Simulation summary

Crystal & Symmetry & System & Theory & Result \\
\hline
Al$_4$CN$_2$S & #121 & - & r2SCAN & VRH shear modulus G 100.3 GPa; isotropic Young's modulus in the Voigt–Reuss–Hill (VRH) scheme 248.9 GPa; C$_{11}$ 249.7 GPa; C$_{12}$ 115.8 GPa; C$_{13}$ 120.8 GPa \\
MgB2GeO6 & R-3 & at 4 GPa & HSE06 & calculated lowest direct band-gap energy E$_{dir}$ 7.049 eV; median energy of optical excitations 14.68 eV \\